Computed values

[r²SCAN] ZrMoMn (space group Imma): resistivity times mean free path along worst axis = 28.2 ×10⁻¹⁶ Ω m²
[r²SCAN] tetragonal RhLi₄H₄ (space group I4/m): mean Bader basin volume (Li) = 3.5 Å³, mean Bader basin volume (Rh) = 27.1 Å³, mean Bader basin volume (H) = 9.6 Å³
[r²SCAN] ZrPtGa (space group P-62m): quadrupole coupling size (Ga) = 10.2 MHz, highest NQR line (Ga) = 5.68 MHz
[r2SCAN+rVV10] Rb(H2Se)(SeH) (space group Cmc21): mean electron mass = 0.38 m_e
[r²SCAN] MAX-phase GaZr₂C: colour CIELAB (L*) = 74, colour CIELAB (a*) = 1, colour CIELAB (b*) = 0.00, colour CIELAB (C*) = 1
[r²SCAN] rhombohedral GaIr₂Sc₄ (space group R-3m): mean Bader charge (Sc) = 1.53 e, mean Bader charge (Ir) = -2.63 e, mean Bader charge (Ga) = -0.86 e
[r²SCAN] monoclinic Al₂AsO₇H₃ (space group C2/m): electrons per atom (filled shells, Al 3p) = 0.7, band centre from the valence band top (filled shells, Al 3p) = -3.87 eV, electrons per atom (filled shells, H 1s) = 0.3, band centre from the valence band top (filled shells, H 1s) = -5.94 eV, electrons per atom (filled shells, As 4s) = 0.5, band centre from the valence band top (filled shells, As 4s) = -8.73 eV
[r²SCAN] tetragonal Au₃Cr (space group I4/mmm): sizes of spin moments (with spin-orbit coupling, Cr) = 3.82 μB
[r2SCAN+rVV10] C12H16N6O10 (space group P-1): elastic constant (C11) = 78.0 GPa, elastic constant (C12) = 53.6 GPa, elastic constant (C13) = 12.9 GPa, elastic constant (C22) = 57.5 GPa, elastic constant (C23) = 17.0 GPa, elastic constant (C33) = 58.2 GPa
[r2SCAN+rVV10] trigonal LaBa₂S₃ (space group P-3m1): energy of formation = -2.43 eV/atom
[r2SCAN+rVV10] monoclinic AlAg₃Se₃ (space group P2₁/c): distance to the next valence band = 0.00 eV
[r2SCAN+rVV10] Na3HBrCl (space group P21/m): energy above hull = 95 meV/atom, cohesive energy = 2.74 eV/atom, density = 2.13 g/cm³
[r2SCAN+rVV10] Ni2PTe2 (space group P63/mmc): density = 6.85 g/cm³
[r²SCAN] tetragonal Cu₅Ni₄ (space group I4/mmm): net moment = 0.19 μB/atom
[r²SCAN] rhombohedral Co₅U (space group R-3m): width of hyperbolic range = 0.00 eV, mean interband ε2 from 800 to 2500 nm = 55
[r²SCAN] orthorhombic V₃ZrB₄ (space group Pmm2): states at the Fermi level = 0.31 per eV per atom
[r²SCAN] tetragonal Zn₃La₂Ba (space group P4/mmm): mean Bader charge (Ba) = 1.04 e, mean Bader charge (La) = 1.13 e, mean Bader charge (Zn) = -1.10 e
[r²SCAN] orthorhombic Sc₃CSb (space group Cmmm), Sb-121 Moessbauer spectrometry: isomer shift against InSb (Sb) = 1.57 mm/s, quadrupole coupling (Sb) = -0.95 mm/s, field gradient Vzz (Sb) = 2.16 ×10²¹ V/m², field gradient's asymmetry (Sb) = 0.59
[r2SCAN+rVV10] monoclinic Pb₃CsCl₇ (space group C2/m): volume = 29.8 Å³/atom
[r2SCAN+rVV10] triclinic OsLa₆Cl₁₀ (space group P-1): elastic constant (C24) = 0.9 GPa, elastic constant (C25) = -0.3 GPa, elastic constant (C26) = -4.7 GPa, elastic constant (C34) = -3.7 GPa, elastic constant (C35) = -3.8 GPa, elastic constant (C36) = 0.3 GPa
[r2SCAN+rVV10] triclinic C₂₀H₁₀O₄ (space group P-1): nearest neighbours (C–H) = 1.08 Å, nearest neighbours (C–O) = 1.22 Å, nearest neighbours (C–C) = 1.36 Å
[r²SCAN] monoclinic InNiBa (space group C2/m): interband ε2 (3 eV) = 8.8, interband ε2 (5 eV) = 4.3
[r2SCAN+U] monoclinic FeNa₃B₄O₉ (space group P2₁/m): mean Bader basin volume (Na) = 8.6 Å³, mean Bader basin volume (Fe) = 9.6 Å³, mean Bader basin volume (B) = 1.4 Å³, mean Bader basin volume (O) = 15.8 Å³
[HSE06] monoclinic Zn₂KAsH₂ (space group P2₁/m): calculated least direct gap = 2.89 eV, calculated band gap with spin-orbit coupling = 2.71 eV